ordered Mg0.875Zn0.125O [Pmmm, no. 47], phosphorus at the oxygen position (P(O)) (site 1 of 4), on 1 of 16 sublattice sites by HSE06 (remark: doubtful: a hybrid seldom loses a moment, so this one has probably kept a false state from its start) -> calculated largest energy gap near the Fermi level 3.044 eV, calculated HOMO-LUMO gap 0.000 eV, total magnetic moment per cell 0.000 μB, maximum local spin moment 0.000 μB
Ir1 O5 Y1 [C2/c, no. 15] by r²SCAN -> DOS within ~0.4 eV of E_F 0.555 states/eV per atom
half-Heusler TiRhSb [F-43m, no. 216] by PBEsol -> effective mass of electrons 0.63 m0
ordered In0.75Al0.25Sb [P-1, no. 2], neutral antimony monovacancy (V(Sb)) (next to 2 Al and 4 In), simulation box of 32 atoms by WC -> DOS within ~0.4 eV of E_F 0.508 states/eV per atom
Al2 Cu1 Ni1 Ru2 [P4mm, no. 99], neutral ruthenium monovacancy (V(Ru)) (next to 8 Al, 1 Ni and 5 Ru), simulation box of 24 atoms by r²SCAN -> DOS within ~0.4 eV of E_F 0.827 states/eV per atom
Fe1 O6 Ru1 Sr2 [Fm-3m, no. 225] by PET-OMat-S (machine-learned potential) -> average volume per atom 12.4 A^3/atom
CsCl-type TiRu, lanthanum at the titanium position (La(Ti)), on 1 of 16 sublattice sites by PBEsol -> lattice parameter a 3.076 angstrom, mean dopant–neighbour distance over the 8 closest atoms 2.767 angstrom, volumetric strain based on volume per atom 2.899 %
Mo [Im-3m], Sr substituting for Mo, 6.25% Sr by TM -> DOS within ~0.4 eV of E_F 0.645 states/eV per atom
ordered Ga0.5Al0.5As [P3m1, no. 156] by r²SCAN -> lattice parameter a 4.000 angstrom, c lattice constant 19.76 angstrom
Ag5 Sc6 Sn1(001) surface [Immm, no. 71], 7.2 Å thick film by r²SCAN -> avg. NN distance r_NN 2.908 angstrom, film thickness t from the outermost nuclear positions 4.935 angstrom, shortest interatomic distance d_min 2.818 angstrom
C2 Ga2 Mn1 Mo3 [P3m1, no. 156] by HISS -> DOS within ~0.4 eV of E_F 0.367 states/eV per atom, degree of spin polarisation around E_F 4.83 %, maximum local spin moment 3.477 μB
Ge2 Pd2 Sr1 [I4/mmm, no. 139] by AM05 -> DOS within ~0.4 eV of E_F 0.540 states/eV per atom
In2 Ir2 La1(100) surface [I4/mmm, no. 139], 4.3 Å thick film by r2SCAN+SOC -> DOS within ~0.2 eV of E_F 0.552 states/eV per atom
ordered Ga0.75Al0.25Sb [C2221, no. 20], neutral gallium monovacancy (V(Ga)) (site 2 of 2), 32-atom supercell, referenced to the pure elements by SCAN+rVV10 (remark: doubtful: it includes the strain energy of another functional's geometry) -> E_form 2.58 eV
Sc3Ir2Co [P-3m1], (10-10) surface, 3.9 Å film by r²SCAN -> net spin moment 0.34 μB per atom
Ca5AuZn4 [P4/mmm], (110) surface, 7.6 Å film by HSE06 -> calculated band gap E_g 0.00 eV
La1 O3 Y1 [R-3, no. 148] by r²SCAN -> C44 48.22 GPa, Poisson's ratio from the Hill-averaged bulk and shear moduli 0.328, longitudinal acoustic velocity (polycrystalline average) 5.782 km s⁻¹, v_t (polycrystal) 2.928 km s⁻¹, Debye characteristic temperature from elastic data 387.4 K
La1 N1 Ru2 Si2(100) surface [I4/mmm, no. 139], 10.2 Å thick film by LDA -> work function 4.49 eV
B1 BaO, silicon at the oxygen position (Si(O)), on 1 of 27 sublattice sites by PBEsol -> total magnetic moment per cell 2 μB, maximum local spin moment 0.987 μB
Pb1 Te4 Y2 [C2/m, no. 12] by BEEF-vdW -> calculated band gap E_g 0.72 eV
F5 Fr1 Mn1 Rb1 [Pmmm, no. 47] by r2SCAN+rVV10 -> maximum local spin moment 3.407 μB
La3Rh2In3 [P-1], neutral Rh vacancy, 32-atom cell by vdW-DF2 -> DOS within ~0.4 eV of E_F 0.684 states/eV per atom
NiCu [R-3m] by r²SCAN -> DOS within ~0.2 eV of E_F 0.909 states/eV per atom, mean carrier speed at the Fermi energy 3.280 10⁵ m/s, degree of spin polarisation around E_F -66.44 %, maximum local spin moment 0.692 μB
Ti3Te2 [I4/mmm], sheet, 1 layer by r2SCAN+D3(BJ) -> E_f -0.55 eV per atom